Formula	Symmetry	Theory	Result
Sc<sub>4</sub>Pd<sub>2</sub>Pt	R-3m	DFT-r2SCAN	interband ε<sub>2</sub> at 3 eV 6.4; interband ε<sub>2</sub> at 5 eV 12
YTi<sub>2</sub>Ir<sub>2</sub>	I4/mmm	DFT-r2SCAN	average volume per atom 19.2 Å³/atom